Computed values

We ran r2SCAN meta-GGA on Ag₂CoCr₂S₆ (space group C2/m) (remark: metallic, and in good metals electrons carry most of the heat) and found that its bulk-to-shear modulus ratio is 3.34, its P-wave velocity VP is 4.40 km/s, its sound velocity vT (shear mode) is 2.04 km/s, its vm is 2.29 km/s, its θ_Debye is 254 K and its minimal lattice thermal conductivity (k_min) is 0.65 W m-1 K-1.

We ran r²SCAN+rVV10 on ZnInAlSe4 (space group I-4) and found that its bulk-to-shear modulus ratio is 1.83, its P-wave velocity VP is 3.86 km/s, its sound velocity vT (shear mode) is 2.17 km/s, its vm is 2.41 km/s, its θ_Debye is 244 K and its minimal lattice thermal conductivity (k_min) is 0.53 W m-1 K-1.

We ran r2SCAN meta-GGA on C14 Laves phase DyOs₂ (remark: metallic, and in good metals electrons carry most of the heat) and found that its bulk-to-shear modulus ratio is 4.67, its P-wave velocity VP is 4.17 km/s, its sound velocity vT (shear mode) is 1.70 km/s, its vm is 1.93 km/s, its θ_Debye is 220 K and its minimal lattice thermal conductivity (k_min) is 0.62 W m-1 K-1.

We ran r2SCAN meta-GGA on Pb3V2O8 (space group P21/c) and found that its bulk-to-shear modulus ratio is 2.15, its P-wave velocity VP is 3.38 km/s, its sound velocity vT (shear mode) is 1.81 km/s, its vm is 2.02 km/s, its θ_Debye is 241 K and its minimal lattice thermal conductivity (k_min) is 0.63 W m-1 K-1.

We ran r2SCAN meta-GGA on La₂ZnGa (space group P4/mmm) (remark: metallic, and in good metals electrons carry most of the heat) and found that its bulk-to-shear modulus ratio is 1.98, its P-wave velocity VP is 3.64 km/s, its sound velocity vT (shear mode) is 2.00 km/s, its vm is 2.23 km/s, its θ_Debye is 222 K and its minimal lattice thermal conductivity (k_min) is 0.48 W m-1 K-1.

We ran r²SCAN+rVV10 on ordered In₀.₅Al₀.₅I₂ (space group P2₁/m) and found that its bulk-to-shear modulus ratio is 2.09, its P-wave velocity VP is 2.03 km/s, its sound velocity vT (shear mode) is 1.10 km/s, its vm is 1.23 km/s, its θ_Debye is 106 K and its minimal lattice thermal conductivity (k_min) is 0.20 W m-1 K-1.

We ran r²SCAN+rVV10 on C₆N₂Se₂S₂Cl₂ (space group P2₁/c) and found that its bulk-to-shear modulus ratio is 1.94, its P-wave velocity VP is 3.44 km/s, its sound velocity vT (shear mode) is 1.90 km/s, its vm is 2.12 km/s, its θ_Debye is 249 K and its minimal lattice thermal conductivity (k_min) is 0.63 W m-1 K-1.

We ran r²SCAN+rVV10 on CuC5N2H5I (space group P-1) and found that its bulk-to-shear modulus ratio is 2.41, its P-wave velocity VP is 3.36 km/s, its sound velocity vT (shear mode) is 1.74 km/s, its vm is 1.94 km/s, its θ_Debye is 255 K and its minimal lattice thermal conductivity (k_min) is 0.74 W m-1 K-1.

When RbO2H2F (space group P-421m) is calculated with r2SCAN meta-GGA, the bulk-to-shear modulus ratio is 2.64, the P-wave velocity VP is 3.53 km/s, the sound velocity vT (shear mode) is 1.77 km/s, the vm is 1.98 km/s, the θ_Debye is 250 K and the minimal lattice thermal conductivity (k_min) is 0.70 W m-1 K-1.

When Y₄Pt₂Ag (space group R3̄m) is calculated with r2SCAN meta-GGA (remark: metallic, and in good metals electrons carry most of the heat), the bulk-to-shear modulus ratio is 3.38, the P-wave velocity VP is 3.79 km/s, the sound velocity vT (shear mode) is 1.75 km/s, the vm is 1.97 km/s, the θ_Debye is 202 K and the minimal lattice thermal conductivity (k_min) is 0.48 W m-1 K-1.

When Ca₆RhAu₂ (space group P6̄2m) is calculated with r2SCAN meta-GGA (remark: metallic, and in good metals electrons carry most of the heat), the bulk-to-shear modulus ratio is 2.27, the P-wave velocity VP is 3.66 km/s, the sound velocity vT (shear mode) is 1.93 km/s, the vm is 2.16 km/s, the θ_Debye is 214 K and the minimal lattice thermal conductivity (k_min) is 0.46 W m-1 K-1.

When Lu₂Ti₂O₅Se₂ (space group I4/mmm) is calculated with r2SCAN meta-GGA, the bulk-to-shear modulus ratio is 1.34, the P-wave velocity VP is 4.37 km/s, the sound velocity vT (shear mode) is 2.67 km/s, the vm is 2.95 km/s, the θ_Debye is 353 K and the minimal lattice thermal conductivity (k_min) is 0.87 W m-1 K-1.

We ran r2SCAN meta-GGA on CaAl₂P₂ (space group P6₃/mmc) and found that its bulk-to-shear modulus ratio is 1.41, its P-wave velocity VP is 7.66 km/s, its sound velocity vT (shear mode) is 4.63 km/s, its vm is 5.12 km/s, its θ_Debye is 549 K and its minimal lattice thermal conductivity (k_min) is 1.2 W m-1 K-1.

When Mg₂PdAl₃ (space group P6₃/mmc) is calculated with r2SCAN meta-GGA (remark: metallic, and in good metals electrons carry most of the heat), the bulk-to-shear modulus ratio is 1.75, the P-wave velocity VP is 6.51 km/s, the sound velocity vT (shear mode) is 3.71 km/s, the vm is 4.12 km/s, the θ_Debye is 477 K and the minimal lattice thermal conductivity (k_min) is 1.2 W m-1 K-1.

When Al₄GeS₄ (space group Pa3̄) is calculated with r2SCAN meta-GGA, the bulk-to-shear modulus ratio is 1.27, the P-wave velocity VP is 5.70 km/s, the sound velocity vT (shear mode) is 3.53 km/s, the vm is 3.89 km/s, the θ_Debye is 418 K and the minimal lattice thermal conductivity (k_min) is 0.92 W m-1 K-1.

We ran r2SCAN meta-GGA on PtSeCl (space group P4₂/mmc) (remark: metallic, and in good metals electrons carry most of the heat) and found that its bulk-to-shear modulus ratio is 1.93, its P-wave velocity VP is 2.92 km/s, its sound velocity vT (shear mode) is 1.62 km/s, its vm is 1.80 km/s, its θ_Debye is 187 K and its minimal lattice thermal conductivity (k_min) is 0.42 W m-1 K-1.